At the SevenNet-0 (machine-learned potential) level, CaBi2S3O in Cm shows an enthalpy of formation of -1.03 eV atom⁻¹.